DFT results

PBEsol run on K2LiSb [No. 160] (remark: doubtful) finished: mean electronic dielectric constant ε∞ = 7.385, direction-averaged lattice contribution to the thermal conductivity at room temperature = 1.178 W/m·K, phonon thermal conductivity perpendicular to the c-axis at room temperature = 1.345 W/m·K, c-axis κ_lat at room temperature = 0.844 W/m·K, lattice thermal conductivity (κxx + κyy + κzz)/3 at room temperature with one isotope per element = 1.185 W/m·K, mean long-wavelength refractive index = 2.718
LDA run on orthorhombic KNbO3, biaxially strained by +0.8% in the (010) plane finished: mean electronic dielectric constant ε∞ = 5.359, mean long-wavelength refractive index = 2.315; vs expt.: unstrained KNbO3 (Amm2): electronic permittivity = 4.69, refractive index = 2.33 (at 633 nm)
PBEsol run on Sc4Ga3N7 [No. 160] (remark: doubtful) finished: mean electronic dielectric constant ε∞ = 10.03, mean long-wavelength refractive index = 3.168
r2SCAN run on Cs2AgAs [No. 63], +4.5% biaxial strain in (001), no Poisson relaxation (remark: doubtful) finished: mean electronic dielectric constant ε∞ = 5.974, mean long-wavelength refractive index = 2.444
PBEsol run on NaLiCdO2 [P3m1], +3% biaxial strain in the (11-20) plane (remark: doubtful) finished: mean electronic dielectric constant ε∞ = 4.598, mean long-wavelength refractive index = 2.144
LDA run on Li3PTe4 [No. 121] (remark: doubtful) finished: mean electronic dielectric constant ε∞ = 8.397, mean long-wavelength refractive index = 2.898
PBEsol run on BaSr3O3 [No. 160] (remark: doubtful) finished: mean electronic dielectric constant ε∞ = 15.11, mean long-wavelength refractive index = 3.886
SG4 run on Ba3Zn3AsP2H3 [No. 146] finished: mean electronic dielectric constant ε∞ = 10.68, mean long-wavelength refractive index = 3.268
AK13 run on RbPt2Se3 [No. 166] finished: mean electronic dielectric constant ε∞ = 7.368, mean long-wavelength refractive index = 2.714
r2SCAN run on CaAl2Si2O8 [No. 147] finished: mean electronic dielectric constant ε∞ = 2.528, mean long-wavelength refractive index = 1.590, birefringence (ne − no) = 0.006; vs expt.: CaAl2Si2O8 (anorthite, P-1): refractive index = 1.585 (at 589 nm, average over directions), size of the birefringence = 0.013 (single crystal, at 589 nm)
r2SCAN run on Sr4SbBr5 [No. 12] finished: mean electronic dielectric constant ε∞ = 3.578, mean long-wavelength refractive index = 1.892
r2SCAN run on BaN6 [Fddd] finished: mean electronic dielectric constant ε∞ = 2.854, mean long-wavelength refractive index = 1.690
LDA run on Zn3PCl3 [Pm] finished: mean electronic dielectric constant ε∞ = 4.574, mean long-wavelength refractive index = 2.139
LDA run on BaHN [I4mm] finished: mean electronic dielectric constant ε∞ = 5.136, mean long-wavelength refractive index = 2.266, birefringence (ne − no) = -0.136
r2SCAN+D3(BJ) run on ZnIn2TiO6 [R3] finished: mean electronic dielectric constant ε∞ = 4.845, mean long-wavelength refractive index = 2.201, birefringence (ne − no) = -0.111
PBEsol+U run on Mg2CdZnSe4 [No. 115] finished: mean electronic dielectric constant ε∞ = 5.861, mean long-wavelength refractive index = 2.421, birefringence (ne − no) = -0.023
PBEsol run on HgPb2Cl4 [C2/m] finished: mean electronic dielectric constant ε∞ = 4.362, mean long-wavelength refractive index = 2.088
r2SCAN+D3(BJ)-ATM run on YTiNO2 [No. 24] finished: mean electronic dielectric constant ε∞ = 7.162, mean long-wavelength refractive index = 2.676
PBEsol run on CaMgTl2BrCl5 [P1] (remark: doubtful: the cells may differ in a second way, such as a distortion that only some of them made, so their differences needn't come from the stated change) finished: mean electronic dielectric constant ε∞ = 3.815
r2SCAN run on La3YO6 [No. 8] finished: mean electronic dielectric constant ε∞ = 4.384, mean long-wavelength refractive index = 2.094
r2SCAN run on Cs3YNb2O8 [P-3m1] finished: mean electronic dielectric constant ε∞ = 3.161, mean long-wavelength refractive index = 1.778, birefringence (ne − no) = -0.012
PBEsol run on NaLiHg2I6 [No. 8] finished: mean electronic dielectric constant ε∞ = 5.186, mean long-wavelength refractive index = 2.277
r2SCAN+D3(BJ)-ATM run on Mg2Zn2Se3S [C2] finished: mean electronic dielectric constant ε∞ = 5.019, mean long-wavelength refractive index = 2.240
r2SCAN run on Rb2CdO2 [No. 72] finished: mean electronic dielectric constant ε∞ = 3.401, mean long-wavelength refractive index = 1.844